Calculated properties

bare RuAl(110), etch step CH3F(g) → CH (on 2 Al and 2 Ru) + F (on 1 Al) + 2 H (each on 1 Al and 2 Ru) (CH3F breaking its C-F bond), 1.00 nm² cell
functional: transition-state theory on RPBE//r²SCAN+rVV10
remark: not checked against measurements; its electronic state is in doubt; other bonds change too; r2SCAN+rVV10's magnetism here may be an artefact; the saddle may be that of another motion
log10 of the rate per empty site in s⁻¹ for gas-phase reactant at 1 Torr crossing the barrier at 25 °C: -8.7
log10 of the rate per empty site in s⁻¹ for gas-phase reactant at 1 Torr crossing the barrier at 250 °C: -3.8
log10 of the rate per empty site in s⁻¹ for gas-phase reactant at 1 Torr crossing the barrier at 600 °C: -0.9

tetragonal Hf0.5Zr0.5O2 in P42/nmc with La at 6.25% and Gd at 6.25% of the cation sites and O vacancies at 3.12% of the O sites for charge neutrality, stress-free, one quasi-random Hf14Zr14La2Gd2O62 cell
functional: HSE06 on r²SCAN+rVV10 geometries
remark: the same calculation in r2SCAN+rVV10 missed its lab check
relative energy (polar Pca2_1 phase = 0): -13.7 meV per formula unit

cubic ZrN (space group Fm-3m, No. 225), vacancy-mediated migration of Y, on Zr's site, paired with a vacancy of Zr
functional: optB86b-vdW on r²SCAN geometries
remark: not checked against measurements
E_b(solute–vacancy), with E_b > 0 for attraction: 0.03 eV

V2N (space group P-31m), Mg migration by the vacancy mechanism, on V's site, paired with a vacancy of V
functional: PBEsol on r²SCAN geometries
remark: not checked against measurements
E_b(solute–vacancy), with E_b > 0 for attraction: 0.28 eV

the reaction Zr(MeCp)2* → Zr(MeCp)* + (MeCp)* on Si-terminated ZrSi2(021) (axes c < a < b)
functional: rev-vdW-DF2
remark: DFT didn't follow the whole path
transition-state Zr–C bond length for the bond being broken: 2.52 Å
imaginary frequency of the transition state (magnitude, rigid slab): 88 cm^-1
Bader charge on the adsorbate in the transition state (net): 0.60 e
E_ZPE(TS) − E_ZPE(IS): -0.06 eV

non-crystalline CaMgSi2O6, reaction Ca-O + HF → Ca-F + H-O of one molecule with one Ca-O bond, at one 2.43 Å bond picked as typical, with the attacked Ca bonded to 7 O, and the leaving O to 1 Si and 3 Ca at angles of 105°, 110° and 117° to the bond
functional: r²SCAN on r²SCAN+rVV10 geometries
remark: the same calculation in r2SCAN+rVV10 missed its lab check on reaction energies; a learned potential made the glass; other bonds change too; the search is unsure in glasses with a metal
ΔE_r with respect to the isolated gas molecule and the empty glass host (exothermic if < 0): -0.07 eV

β-Si3N4(0001) with surface densities of 6.0 nm⁻² for NH2 and 6.0 nm⁻² for NH, band of the N-H stretch of hydrogen-bonded NH2 bonded to Hf and Si (one mode per cell) at the reacting site after the step N-HfCl2(NH2)* + NH3 → N-HfCl(NH2)2* + HCl (earlier: HfCl4 binds at N-H and loses Cl as HCl, then NH3 replaces the grafted group's Cl with NH2, releasing HCl), 1.5 nm² cell
functional: PBEsol
remark: not checked against measurements; the product may have lower forms; rough, from few k-points
IR intensity per cell summed over both in-plane directions: 540 km/mol

bare (001) surface of C54-TiSi2, surface Si atom (bonded to 2 Si and 3 Ti, and to C of the adsorbate; 0.1 Å below the adsorbate-free surface's top heavy atom; one of 2 alike) beside intact adsorbed CF2, coverage 0.64 per nm²
functional: r²SCAN ΔSCF on r²SCAN+rVV10 geometries
remark: its lab check passed, but had no case like this; the thin slab distorts; the surface is metastable, as it has a lower form; at best metastable, as a reacted form is lower
binding energy of the Si 2p3/2 photoemission line (zero at the Fermi level, calibrated using one measured line): 99.26 eV
ΔE_B(Si 2p3/2) relative to the substrate line: 0.29 eV
Si 2p3/2 core-level shift excluding final-state screening, relative to the same line of the substrate: 0.26 eV
final-state component of the Si 2p3/2 CLS (referenced to the substrate line): 0.03 eV

gaseous GaMe(iBu), name: isobutyl(methyl)gallium
functional: binary-encounter-Bethe (BEB) theory on G0W0 levels//ωB97X-D3(BJ)
remark: this method missed its lab check
peak electron-impact TICS: 19.0 Å²

gaseous SrF2, name: strontium difluoride
functional: binary-encounter-Bethe (BEB) theory on G0W0 levels//ωB97X-D3(BJ)
remark: this method missed its lab check
peak electron-impact TICS: 6.07 Å²

gas-phase ligand exchange Ni(Me-amd)2 + SiH2Cl2 → Ni(Me-amd)Cl + SiH2ClN(C(CH3)(NCH3))(CH3), Me-amd: N,N'-dimethylacetamidinate
functional: ωB97X-D3(BJ)
entropy of the transition state of step 2 in the 2-step triplet path relative to the isolated reactants at 298 K and 1 bar: -179.9 J/(mol K)
ZPVE correction to ΔH‡ (triplet path, step 2 of 2, separated-reactant reference): 5.3 kJ mol⁻¹

initially bare Ge(100), with buckled dimers (p(2×2)), after adsorbing 7.8 Cl per nm², removal of one surface atom as GeCl4(g), 1.28 nm² cell
functional: r²SCAN+rVV10
remark: not checked against measurements; a rebuilt layer, which a real surface needn't reach; an upper bound
minimum removal energy over the sites sampled, any ligands coming from the surface: 1.96 eV

cubic InAl3P4 (space group P-43m, No. 215), Si in an interstitial position (Si_i), an ordered alloy
functional: HSE06
remark: a lower state may be missing; the guest may have taken a host atom's site; the host's gap may be too narrow; this method missed its lab check
charge-state transition level (4+/2+) referenced to the VBM: 0.63 eV
charge-state transition level (4+/2+) under the CBM: 1.77 eV
charge-state transition level (2+/0) referenced to the VBM: 1.25 eV
charge-state transition level (2+/0) under the CBM: 1.16 eV

h-BN, B monovacancy (V_B), net spin 1 μB at charge -2 and 0 μB at charge -3, in a metastable form at charge -3
functional: r²SCAN
remark: an unsure charge correction; this method missed its lab check
charge-state transition level (2-/3-) referenced to the VBM: 4.56 eV
charge-state transition level (2-/3-) under the CBM: 0.23 eV

near-interface O interstitial in the o-Hf0.5Zr0.5O2(100)/a-SiO2 stack, 3.0 Å into the orthorhombic Hf0.5Zr0.5O2 from interface 2, bonded to 1 Hf + 2 Zr at charge +1, bonded to 1 Hf + 2 Zr at charge -2, Fermi level at the VBM of orthorhombic Hf0.5Zr0.5O2, against O2 molecules
functional: r²SCAN
remark: one site in one model; includes a wider rearrangement of the stack; the defect moves or rebonds away from this site; its depth differs with its charge; not checked against measurements
E_form(q = +1): 0.38 eV

the reactant complex of the gas-phase oxidative addition Ir(Me-amd)(CO)2 + H2O → IrH(Me-amd)(OH)(CO)2, singlet; Me-amd: N,N'-dimethylacetamidinate
functional: PBE0-D3(BJ)//ωB97X-D3(BJ)
remark: not checked against measurements
enthalpy minus the summed enthalpies of the isolated reactants, all at 298 K: -23.4 kJ mol⁻¹